First-principles data

1. elementary step CH2CH* + * → CH2C* + H* on Mo(111): optB88-vdW//rev-vdW-DF2 (remark: the same calculation in rev-vdW-DF2 missed its lab check) forward activation barrier from the adsorbed reactant 0.42 eV